Simulation summary

At the r²SCAN+rVV10 level, the band of the symmetric Si-H stretch of SiH3 bonded to Ge (2 modes per cell) at the reacting site after the step Si2H6(g) → SiH3* + SiH3* (at neighbouring atoms of two dimers in one row (bare Ge and bare Ge)) on Si(001)-2×1 with all other surface sites capped by H (2.4 nm² cell) (remark: not checked against measurements; the product may have lower forms) shows an out-of-plane IR intensity per cell of 37 km/mol.
According to GGA-PBEsol, the band of the bend of OH bonded to Sn (one mode per cell) at the reacting site after the step O-SnMe3* + H2O → O-SnMe2(OH)* + CH4 (earlier: SnMe4 binds at O-H and loses Me as CH4) on amorphous InGaZnO4 surface with 6.9 OH groups per nm² (1.2 nm² cell) (remark: not checked against measurements; one small patch, and a learned potential made the glass; another conformer than in r2SCAN+rVV10; the product may have lower forms; rough, from few k-points) has an in-plane infrared intensity Ix + Iy per cell of 32 km/mol.
At the r²SCAN+rVV10 level, the band of the bend of OH bonded to Si (the higher in wavenumber of 2 such; one mode per cell) at the reacting site after the step O-H* + Hf(OMe)4 → O-Hf(OMe)3* + MeOH on hydroxylated α-cristobalite SiO2(101) (single silanols, 4.9 OH/nm²) (1.6 nm² cell) (remark: not checked against measurements; the product may have lower forms) shows an out-of-plane IR intensity per cell of 0.3 km/mol.
At the r²SCAN+rVV10 level, the band of the Mo-O stretch of O bonded to C and three Mo (mixed with the skeletal bend at Mo bonded to 10 Mo and O; the lower in wavenumber of 2 such; one mode per cell) at the reacting site before the step OMe* → O* + CH3* (earlier: OMe is adsorbed alone) on bare (110)-oriented Mo (1.1 nm² cell) (remark: not checked against measurements) shows an out-of-plane IR intensity per cell of 0.1 km/mol.
According to GGA-PBEsol, the band of the torsion of OH bonded to Hf (mixed with the bend of OH bonded to Hf; motion of the slab's own bonds; one mode per cell) at the reacting site after the step O-H* + O-Hf(OH)3* → (O)2Hf(OH)2* + H2O (earlier: HfCl4 binds at O-H and loses Cl as HCl, then H2O replaces the grafted group's Cl with OH, releasing HCl (three times)) on hydroxylated m-HfO2(-111) surface (OH coverage: 2.3 nm⁻² terminal, 2.3 nm⁻² bridging) (1.3 nm² cell) (remark: not checked against measurements; the product may have lower forms; less sure, as it couples to atoms that were held) has an out-of-plane IR intensity per cell of 42 km/mol.
At the GGA-PBEsol level, the band of the symmetric N-H stretch of weakly hydrogen-bonded NH2 bonded to Si (mixed with the symmetric N-H stretch of weakly hydrogen-bonded NH2 bonded to Hf and Si; one mode per cell) at the reacting site after the step N-H* + HfCl4 → N-HfCl3* + HCl on amorphous Si3N4 with 4.3 NH2 and 4.3 NH per nm² (1.2 nm² cell) (remark: not checked against measurements; one small patch, and a learned potential made the glass; the product may have lower forms; rough, from few k-points) shows an in-plane infrared intensity Ix + Iy per cell of 130 km/mol.
According to rev-vdW-DF2, the band of the symmetric C-H stretch of CH3 bonded to Si (3 modes per cell) at the reacting site after the step O-H* + SiMe3(NMe2) → O-SiMe3* + HNMe2 on (1-102)-oriented α-Al2O3 with a hydroxylated surface (4.1 terminal and 4.1 bridging OH sites/nm²) (1.2 nm² cell) (remark: not checked against measurements; the product may have lower forms) has an out-of-plane IR intensity per cell of 1.6 km/mol.
At the GGA-PBEsol level, the band of the antisymmetric stretch of H bonded to B and Ru (mixed with the symmetric stretch of H bonded to B and Ru; the lower in wavenumber of 2 such; one mode per cell) at the reacting site after the step BH3 → BH2* + H* on bare (0001)-oriented Ru (1.0 nm² cell) (remark: not checked against measurements; the product may have lower forms) shows an out-of-plane IR intensity per cell of 0.0 km/mol.